DFT results

r2SCAN+rVV10 predicts that a 6-atom In cluster on α-cristobalite SiO2(101) with 4.9 single silanols per nm² (lowest heaped or upright form) has a shortest In-In distance in the cluster of 2.83 Å, a d_min to surface H of 2.93 Å, a total Bader charge of the cluster of 0.23 e, a Hirshfeld-partitioned net spin moment on the supported cluster of 0.0 Bohr magnetons and an adhesion energy from a single-point free-cluster reference at the supported geometry (positive if bound) of 0.92 eV.